DFT results

optB88-vdW//rev-vdW-DF2 gives CH2NH2* → CH2* + NH2* on Al-terminated RuAl(100) (remark: the same calculation in rev-vdW-DF2 missed its lab check; a stray imaginary mode, so a lower structure may lie near) an activation barrier relative to the adsorbed reactant of 1.30 eV.

rev-vdW-DF2 gives the reaction CH3CH* → CH3C* + H* on Co/Si-terminated CoSi2(110) (remark: this method missed its lab check; a much lower path may exist) an activation barrier relative to the adsorbed reactant of 1.30 eV.

optB88-vdW//rev-vdW-DF2 predicts that the reaction Mo(C6H6)* → Mo(cyclo[CCHCHCHCHCH])* + H* on Mo(321) (remark: the same calculation in rev-vdW-DF2 missed its lab check; the barrier may be far too high, as the path may not begin at the reactant's lowest pose) has an activation barrier relative to the adsorbed reactant of 0.88 eV.

optB88-vdW//rev-vdW-DF2 predicts that CH2C(CH)CH2* dissociation to CH2C(C)CH2* + H* over ε-TaN(10-11) with N termination (remark: the same calculation in rev-vdW-DF2 missed its lab check) has an activation barrier relative to the adsorbed reactant of 0.80 eV.

rev-vdW-DF2 predicts that COOH* → CO* + OH* on Si-terminated NiSi2(111) (remark: this method missed its lab check) has an activation barrier relative to the adsorbed reactant of 0.64 eV.

rev-vdW-DF2 predicts that the reaction Ni(CH2CHCH)(Cp)* → Ni(Cp)* + CH2CHCH* on Ni/Si-terminated NiSi(111) (remark: this method missed its lab check) has an activation barrier relative to the adsorbed reactant of 0.50 eV.

r2SCAN+rVV10//rev-vdW-DF2 predicts that the reaction CN* → C* + N* on Co/Si-terminated CoSi(100) (remark: the same calculation in rev-vdW-DF2 missed its lab check; the slab's lower magnetic state isn't used) has an activation barrier relative to the adsorbed reactant of 2.36 eV.

r2SCAN+rVV10//rev-vdW-DF2 gives the reaction cyclo[CCCHCHCHCH]* → cyclo[CCCCHCHCH]* + H* on Rh(211) (remark: the same calculation in rev-vdW-DF2 missed its lab check; the slab's lower magnetic state isn't used) an activation barrier relative to the adsorbed reactant of 0.91 eV.

RPBE//rev-vdW-DF2 gives the reaction cyclo[CH(SiCl)CHCHCHCH]* → cyclo[CH(Si)CHCHCHCH]* + Cl* on Si-terminated TaSi2(10-12) an activation barrier relative to the adsorbed reactant of 0.41 eV.

r2SCAN+rVV10//rev-vdW-DF2 gives breakdown of Ru(C2H5)(CO)2 already adsorbed on ruthenium (10-11) into Ru(CO)2* and C2H5* (remark: the same calculation in rev-vdW-DF2 missed its lab check; the barrier may be far too high, as the path may not begin at the reactant's lowest pose) an activation barrier relative to the adsorbed reactant of 0.64 eV.

rev-vdW-DF2 predicts that the reaction CHCHCCCH2CHC* → CCHCH2CCCHC* + H* on Ir(111) (remark: this method missed its lab check) has an activation barrier relative to the adsorbed reactant of 0.81 eV.

r2SCAN+rVV10//rev-vdW-DF2 predicts that BH2OH(ads) → BHOH(ads) + H(ads) on the W(110) surface (remark: the same calculation in rev-vdW-DF2 missed its lab check) has an activation barrier relative to the adsorbed reactant of 0.33 eV and an apparent activation barrier, referenced to the gas-phase reactant of -2.37 eV.

rev-vdW-DF2 gives the reaction Mo((CH3)3CN)(N(CH3)2)2* → Mo(N(CH3)2)2* + (CH3)3CN* on Si-terminated hexagonal MoSi2(10-11) (remark: this method missed its lab check; the saddle has no imaginary mode on a rigid slab) an activation barrier relative to the adsorbed reactant of 0.41 eV.

rev-vdW-DF2 predicts that the loss of bromine from Al(N(CH3)2)3Br* to form Al(N(CH3)2)3* and Br* on aluminum-terminated Al3Ti(110) (remark: this method missed its lab check) has an activation barrier relative to the adsorbed reactant of 0.76 eV.

optB88-vdW//rev-vdW-DF2 predicts that Ni(CO)4(ads) → Ni(CO)3(ads) + CO(ads) on NiAl(110) (Al/Ni termination, Al precoverage 12.8 nm⁻²) (surface cell area 0.94 nm²) (remark: the same calculation in rev-vdW-DF2 missed its lab check on clean surfaces' barriers; the surface itself rearranges; an adsorbed state may be short-lived; the saddle has no imaginary mode on a rigid slab) has an activation barrier relative to the adsorbed reactant of 0.50 eV.

r2SCAN+rVV10//rev-vdW-DF2 gives CH3CH2CH2* ⟶ CH3CH2CH* + H* at the Si-terminated (011) facet of IrSi (lattice constants b < a < c) (remark: the same calculation in rev-vdW-DF2 missed its lab check) an activation barrier relative to the adsorbed reactant of 1.01 eV.